Simulation summary

* orthorhombic AgInSnY (Pmmm, No. 47): DFT-r2SCAN EFG Vzz (Y) -1.47 ×10²¹ V/m², Y-site field-gradient asymmetry parameter 0.46, EFG Vzz (Ag) 1.59 ×10²¹ V/m², Ag-site field-gradient asymmetry parameter 0.69, EFG Vzz (In) 10.7 ×10²¹ V/m², In-site field-gradient asymmetry parameter 0.64
* orthorhombic Gd3Os (Pnma, No. 62): DFT-r2SCAN Gd spin moment magnitude (with SOC) 7.13 μB, Os spin moment magnitude (with SOC) 0.17 μB
* monoclinic AcClCrO4 (C2/m, No. 12): r2SCAN shifted to the HSE06 gap photon energy at which the direct absorption coefficient reaches 1 μm⁻¹ 3.54 eV, computed blueshift of the absorption onset from the bandgap 0.48 eV, photon energy at which the direct absorption coefficient reaches 10 μm⁻¹ 3.76 eV, α_direct at λ = 589 nm 0.00 per μm, ideal PCE at 0.5 μm absorber thickness (direct transitions only) 1.4 %
* orthorhombic Cl4ITl (Fddd, No. 70): r2SCAN+rVV10 VB1–VB2 splitting 0.29 eV